| formula | space group | functional | V/N [A^3/atom] |
|---|---|---|---|
| CaMgSeS | R3m, No. 160 | r²SCAN+rVV10 | 21.5 |